PBEsol run on (101)-oriented alpha-cristobalite SiO2 with 4.9 Q3 Si-OH surface sites per nm², band of the torsion of OH bonded to Si (one mode per cell) at the reacting site after the step O-HfI3* + H → O-HfI2* + HI (earlier: HfI4 binds at O-H and loses I as HI), 1.6 nm² per periodic cell (remark: not checked against measurements; the product may have lower forms) finished: out-of-plane IR intensity per cell = 2.1 km/mol